Computed values

According to r2SCAN, a random alloy of Mg1.762Pd0.238Si [Fm-3m] has an average Mg–Si bond length of 2.73 Å and an average Pd–Si bond length of 2.61 Å.

At the r2SCAN level, the random-alloy phase of LaCu0.25Pt0.75Ge2 [Cmcm] shows an average Cu–Ge bond length of 2.48 Å and an average Pt–Ge bond length of 2.52 Å.